DFT results

At the HSE06 level, a near-interfacial silicon vacancy in a SiO2/Si0.75Ge0.25 heterostructure ((110) orientation, Si0.75Ge0.25 strained in plane to match silicon) (2.9 angstroms inside the Si0.75Ge0.25 from interface 1, at a site with 2 Ge and 2 Si bonds) (remark: one site in one model; shallow levels aren't counted; includes a wider rearrangement of the stack; its rebonding leaves an atom further out short of a bond) shows a stable charge with the Fermi level at the VBM of Si0.75Ge0.25 of 0.00 e and a stable charge with the Fermi level at the CBM of Si0.75Ge0.25 of -2 e.

According to HSE06, Au_Si near the interface of HfO2/SiO2 on Si0.75Ge0.25(001) strained to Si (depth 3.0 Å in Si0.75Ge0.25 from interface 1, upper Si0.75Ge0.25(001)/SiO2 interface) (remark: one site in one model; shallow levels aren't counted) has a stable charge with the Fermi level at the VBM of Si0.75Ge0.25 of 0.00 e and a stable charge with the Fermi level at the CBM of Si0.75Ge0.25 of -1 e.

At the r2SCAN level, Zn on Si's site near the interface of pseudomorphic Si0.75Ge0.25 on Si(001) (2.0 Å into the Si from interface 1, at a site bonded to 4 Si) (remark: one site in one model; shallow levels aren't counted) shows a stable charge with the Fermi level at the VBM of Si0.75Ge0.25 of -1 e and a stable charge with the Fermi level at the CBM of Si0.75Ge0.25 of -2 e.